DFT results

Sc8As4S3 (space group C2/m), neutral As-on-S antisite (site 1 of 2), 30-atom cell
functional: DFT-HSE06
electronic DOS in a window of about ±0.4 eV centered on the Fermi energy: 0.323 states/eV per atom

hexagonal NbPdGe (space group P-62m, no. 189), Pd_Ge^0 center (next to 3 Nb and 6 Pd), 27-atom supercell
functional: DFT (LDA)
electronic DOS in a window of about ±0.4 eV centered on the Fermi energy: 0.674 states/eV per atom

monoclinic V3Se2S2 (space group Cm, no. 8)
functional: MS-PBEl
remark: doubtful: the cells may be in different spin or electronic states, so their differences needn't come from the stated change
electronic DOS in a window of about ±0.4 eV centered on the Fermi energy: 0.357 states/eV per atom
spin polarization near EF: 14.19 %
maximum spin magnetic moment on a single atom: 1.978 μB

monoclinic Sc8C2N3 (space group C2/m, no. 12)
functional: DFT-HSE06
electronic DOS in a window of about ±0.4 eV centered on the Fermi energy: 0.280 states/eV per atom

trigonal ZrNb3Al2C2 (space group P3m1, no. 156), N_C center (next to 3 Nb and 3 Zr), 1/8 substitution
functional: DFT-r2SCAN
electronic DOS in a window of about ±0.4 eV centered on the Fermi energy: 0.354 states/eV per atom

Ni3ZnN (space group Pm-3m)
functional: MS-PBEl
electronic DOS in a window of about ±0.4 eV centered on the Fermi energy: 0.689 states/eV per atom

trigonal Ba3Fe2InO9 (space group P-3m1, no. 164), V_Ba^0 center (site 1 of 2), 30-atom supercell
functional: DFT-PBEsol
electronic DOS in a window of about ±0.4 eV centered on the Fermi energy: 0.283 states/eV per atom
spin polarization near EF: -23.74 %
total magnetic moment per cell: 13.51 μB
maximum spin magnetic moment on a single atom: 2.461 μB

monoclinic Pt2Te3 (space group C2/m, no. 12)
functional: DFT-PBEsol
electronic DOS in a window of about ±0.4 eV centered on the Fermi energy: 0.337 states/eV per atom

V6IrGe (space group Pm-3)
functional: optB88-vdW
electronic DOS in a window of about ±0.4 eV centered on the Fermi energy: 1.070 states/eV per atom

cubic LaTa4O12 (space group Im-3m, no. 229), Sb_Ta center, 1/8 substitution
functional: HISS+SOC
electronic DOS in a window of about ±0.4 eV centered on the Fermi energy: 0.270 states/eV per atom

tetragonal Ta2V2Cr7WMo4 (space group I-42m, no. 121)
functional: DFT-PBEsol
electronic DOS in a window of about ±0.4 eV centered on the Fermi energy: 0.621 states/eV per atom
mixing energy relative to TaVW4Mo2 and TaVCr4Mo2 in the P-4m2 structure: 11.94 meV atom⁻¹

tetragonal ordered MoGe0.75Si1.25 (space group P4mm, no. 99), V_Si^0 center (site 5 of 5), 48-atom supercell
functional: HSEsol
electronic DOS in a window of about ±0.4 eV centered on the Fermi energy: 0.208 states/eV per atom

trigonal Pd2Si (palladium silicide) (space group P31m, no. 157), Rh_Pd center (4-fold site), 1/18 substitution
functional: r²SCAN-L
electronic DOS in a window of about ±0.4 eV centered on the Fermi energy: 0.273 states/eV per atom

triclinic ordered Pd2Al0.5Ga0.5S3 (space group P1, no. 1)
functional: DFT-PBEsol
electronic DOS in a window of about ±0.4 eV centered on the Fermi energy: 0.334 states/eV per atom
mixing energy relative to Pd2GaS3 and Pd2AlS3 in the Cm structure: 0.776 meV atom⁻¹

monoclinic Hf4Zr2CO2 (space group C2/m, no. 12)
functional: DFT-r2SCAN
electronic DOS in a window of about ±0.4 eV centered on the Fermi energy: 0.662 states/eV per atom
G_VRH: 79.17 GPa
Young's modulus E in the Hill approximation: 206.4 GPa
mixing energy relative to Zr6CO2 and Hf6CO2 in the P-31m structure: -0.883 meV atom⁻¹
νH: 0.304
polycrystalline longitudinal sound velocity: 5.056 km/s

hexagonal Au3Ag3Al2 (space group P-62m, no. 189)
functional: SOGGA
electronic DOS in a window of about ±0.4 eV centered on the Fermi energy: 0.219 states/eV per atom